DFT results

PbSnSTe (11-20) (R3m, No. 160), 8.8-Å-thick slab by DFT-HSE06 => E_vac − E_VBM 4.90 eV
alpha-KHF2 (I4/mcm), (100) surface, 5.5 Å film by DFT (LDA) => surface energy σ 0.34 J/m²
Na4AsBr (I4/mmm) by DFT-PBE => lattice constant a 6.706 angstrom, cell parameter along the c axis 7.801 angstrom
ordered Zn0.5Cd0.5S0.25Se0.25Te0.5 (Pmm2, No. 25) by DFT-PBEsol => ΔEf -0.49 eV atom⁻¹